DFT results

SrLaAg2Ga2 [P-3m1] (-1.2% uniaxial strain along [11-20]) was studied in DFT (PBEsol) (remark: doubtful: it relaxed to a cell whose proportions differ from the given one's by over 8%), where its electronic DOS in a window of about ±0.2 eV centered on the Fermi energy equals 0.895 states/eV per atom, its total energy per atom referenced to zero strain equals 0.743 meV atom⁻¹ and its axial stress under uniaxial loading (tensile positive) equals -0.668 GPa.